compound & symmetry & system & theory & result \\
\hline
Ni & Fm$\bar{3}$m, cubic & substitutional Ar on the Ni site at the 1/2⟨110⟩ edge dislocation, b = 1/2⟨110⟩, line direction ⟨112⟩, slip plane (111), defect spacing of 8.7 Å along the line & RPBE & bulk value of the shortest Ar bond length 2.63 Å; q_Löwdin(Ar), bulk 0.24 e; Hirshfeld μ(Ar), bulk site 0.02 μ_B \\
Mo & Im$\bar{3}$m, cubic & substitutional Ar on the Mo site at the 1/2⟨111⟩ edge dislocation, b = 1/2⟨111⟩, line direction ⟨112⟩, slip plane (110), defect spacing of 7.7 Å along the line & PBEsol & shortest interatomic distance to Ar at the core 2.61 Å; q_Löwdin(Ar) at the dislocation core 0.34 e; core-centre distance of the minimum-energy site 1.6 Å; excess Voronoi volume of its most stable site in the clean dislocation core 15.5 % \\
Ir & Fm-3m & Ar on Ir's site at the 1/2⟨110⟩ 60° dislocation, Burgers vector 1/2⟨110⟩, line along ⟨110⟩, glide plane (111), one defect per 8.1 Å of line & PBEsol & bulk value of the shortest Ar bond length 2.76 Å; q_Löwdin(Ar), bulk 0.32 e \\
Al & Fm$\bar{3}$m, cubic & substitutional Ar on the Al site at the 1/2⟨110⟩ edge dislocation, b = 1/2⟨110⟩, line direction ⟨112⟩, slip plane (111), defect spacing of 9.8 Å along the line & PBEsol & bulk value of the shortest Ar bond length 2.96 Å; q_Löwdin(Ar), bulk 0.34 e \\
Cu & Fm$\bar{3}$m, cubic & substitutional Ar on the Cu site at the 1/2⟨110⟩ 60° dislocation, b = 1/2⟨110⟩, line direction ⟨110⟩, slip plane (111), defect spacing of 7.6 Å along the line & PBEsol & shortest interatomic distance to Ar at the core 2.57 Å; q_Löwdin(Ar) at the dislocation core 0.18 e; core-centre distance of the minimum-energy site 3.5 Å; excess Voronoi volume of its most stable site in the clean dislocation core 5.9 % \\